Simulation summary

Pb6S5Se (space group C2/m), +3% biaxial strain in the (100) plane
functional: PBEsol
energy relative to the unstrained structure: 14.75 meV atom⁻¹
mean biaxial stress (tension positive): 2.930 GPa